| Crystal | Method | Remark | Energy of the doublet relative to the quartet [kJ/mol] |
|---|---|---|---|
| gaseous Co(Si(OH)3)Cp | PBE0-D3(BJ)//ωB97X-D3(BJ) | a ground state's spin is unsure | 36.1 |